DFT results

[r²SCAN] LaYPt2Ga2 in P-3m1: electrons per atom (filled shells, Pt 5d) = 8.9, band centre from the Fermi level (filled shells, Pt 5d) = -3.44 eV, electrons per atom (filled shells, Ga 4s) = 1.2, band centre from the Fermi level (filled shells, Ga 4s) = -6.59 eV, electrons per atom (filled shells, Ga 4p) = 2.2, band centre from the Fermi level (filled shells, Ga 4p) = -2.59 eV
[r2SCAN+U] Ca2LaMoO6 in P-1: electrons per atom (filled shells, La 5d) = 1.2, band centre from the valence band top (filled shells, La 5d) = -3.81 eV, electrons per atom (filled shells, La 4f) = 0.2, band centre from the valence band top (filled shells, La 4f) = -2.76 eV, electrons per atom (filled shells, Mo 4d) = 3.5, band centre from the valence band top (filled shells, Mo 4d) = -4.72 eV
[r²SCAN] sodalite-type Ca4Al6WO16 in I-43m, no. 217: electrons per atom (filled shells, Al 3p) = 0.7, band centre from the valence band top (filled shells, Al 3p) = -2.73 eV, electrons per atom (filled shells, W 5d) = 3.2, band centre from the valence band top (filled shells, W 5d) = -3.94 eV, electrons per atom (filled shells, O 2p) = 5.2, band centre from the valence band top (filled shells, O 2p) = -1.94 eV
[r²SCAN] BaPr2MnS5 in I4/mcm: electrons per atom (filled shells, Ba 5p) = 6.0, band centre from the valence band top (filled shells, Ba 5p) = -12.71 eV, electrons per atom (filled shells, Pr 5d) = 1.8, electrons per atom (filled shells, Mn 3d) = 5.4, band centre from the valence band top (filled shells, Mn 3d) = -2.52 eV, electrons per atom (filled shells, S 3p) = 4.9